DFT results

Calculations on ZrPt2 (Immm) with PBEsol yield a cell volume per atom of 17.1 Å^3/atom.
With rSCAN, we obtain for Sn4Ge4SeSTe6 (P-1) (remark: doubtful: it includes the strain energy of another functional's geometry) a ΔEf of -0.14 eV atom⁻¹.